layered hexagonal AlN alloyed with Ca and Zr (16.7% and 16.7% of the cation sublattice, respectively), flat layers imposed (lattice-matched in plane to wurtzite (0001), biaxially strained by -1%, one SQS supercell (Al32Ca8Zr8N48)) was studied in r2SCAN+rVV10 (remark: not checked against measurements), where its energy relative to the wurtzite film equals 364.4 meV per formula unit.

Within DFT (PBEsol), layered hexagonal GaN alloyed with Ca and Zr (8.33% and 8.33% of the cation sublattice, respectively), flat layers imposed (lattice-matched in plane to wurtzite (0001), biaxially strained by +2%, one SQS supercell (Ga40Ca4Zr4N48)) (remark: not checked against measurements) is found to have an energy relative to the wurtzite film of 320.7 meV per formula unit.

Within DFT (PBEsol), layered hexagonal phase of AlN with an yttrium cation fraction of 8.33%, constrained to stay flat (lattice-matched in plane to wurtzite (0001), biaxially strained by -1%, one SQS supercell (Al44Y4N48)) (remark: not checked against measurements) is found to have an energy relative to the wurtzite film of 442.2 meV per formula unit.

layered hexagonal AlN alloyed with Zn and Si (16.7% and 16.7% of the cation sublattice, respectively), flat layers imposed (lattice-matched in plane to wurtzite (0001), biaxially strained by +1%, one SQS supercell (Al32Zn8Si8N48)) was studied in DFT (r2SCAN) (remark: not checked against measurements), where its energy relative to the wurtzite film equals 449.6 meV per formula unit.

layered hexagonal AlN alloyed with Ca and Zr (8.33% and 8.33% of the cation sublattice, respectively), flat layers imposed (lattice-matched in plane to wurtzite (0001), biaxially strained by +1%, one SQS supercell (Al40Ca4Zr4N48)) was studied in HSE06 on r2SCAN+rVV10 geometries (remark: not checked against measurements), where its energy relative to the wurtzite film equals 293.3 meV per formula unit.

layered hexagonal AlN alloyed with Mg and Ti (16.7% and 16.7% of the cation sublattice, respectively), flat layers imposed (lattice-matched in plane to wurtzite (0001), biaxially strained by -2%, one SQS supercell (Al32Mg8Ti8N48)) was studied in DFT (PBEsol) (remark: not checked against measurements), where its energy relative to the wurtzite film equals 372.0 meV per formula unit.

Within DFT (LDA), layered hexagonal (held flat) GaN with Zn on 16.7% of the cation sites and Zr on 16.7% of the cation sites (clamped to the wurtzite phase's (0001) plane at 0% biaxial strain, one quasi-random Ga32Zn8Zr8N48 cell) (remark: not checked against measurements) is found to have an energy relative to the wurtzite film of 358.1 meV per formula unit.

layered hexagonal AlN alloyed with Zn and Ti (8.33% and 8.33% of the cation sublattice, respectively), flat layers imposed (lattice-matched in plane to wurtzite (0001), biaxially strained by +3%, one SQS supercell (Al40Zn4Ti4N48)) was studied in DFT (PBEsol) (remark: not checked against measurements), where its energy relative to the wurtzite film equals 131.8 meV per formula unit.